First-principles data

At the scalar-relativistic MP2 level, an isolated pair of neutral Si and P atoms (lowest electronic state found, relative to the separate atoms) (remark: not checked against measurements) shows a pair interaction energy at an interatomic distance of 0.4 Å of 1031.7 eV, a pair interaction energy at an interatomic distance of 0.45 Å of 779.3 eV, a pair interaction energy at an interatomic distance of 0.5 Å of 573.5 eV, a pair interaction energy at an interatomic distance of 0.6 Å of 324.3 eV, a pair interaction energy at an interatomic distance of 0.7 Å of 196.0 eV and a pair interaction energy at an interatomic distance of 0.8 Å of 125.3 eV.

At the ωB97X-D3(BJ) level, gaseous WH2F3⁺ (singlet, cation of: trifluorodihydridotungsten) shows a zero-point vibrational energy of 0.669 eV, a lowest vibrational frequency in the harmonic approximation of 171 cm^-1 and a highest ν_harm of 2180 cm^-1.